With rev-vdW-DF2//r2SCAN+rVV10, we obtain for the reaction O-H* + Mo(NMe2)4 → O-Mo(NMe2)3* + HNMe2 (Mo(NMe2)4 = tetrakis(dimethylamido)molybdenum) on amorphous Al₂O₃ surface bearing 7.2 OH groups per nm² (A = 1.11 nm² per cell) (remark: r2SCAN+rVV10 missed its lab check on barriers; a lower path may exist; a lower, reacted state exists; a structure isn't fully relaxed; one patch of a glass that a learned potential made; the slab has a lower form) a transition-state energy relative to the adsorbed state of 0.27 eV.